## NiGeO3 (Pmma), (001) surface, ending in O over Ge and 2 O, from the bulk band edges
r2SCAN+U results
IP: 7.58 eV

## GaAlP2 (P-4m2), (112) face, terminated by GaAlP2 over GaAlP2, from the bulk band edges
r2SCAN meta-GGA results
IP: 5.74 eV